First-principles data

barium gadolinium oxide Ba2Gd2O5 (space group P4mm) | HSE06 | theoretical E_g: 3.9 eV
tungsten molybdenum oxide WMoO6 (space group P3), neutral vacant O site (VO) | r2SCAN | change in net magnetic moment per vacancy: 0.00 Bohr magnetons
PbZn8Ge3O16 (space group P2) | r2SCAN | crystallographic density D_x: 6.56 g/cm^3 | E_compound − E_competing phases: 20 meV atom⁻¹ | E_coh per atom: 4.16 eV/atom
GeSi7C8 (space group P3m1) | r2SCAN | cell volume per atom: 11 A^3/atom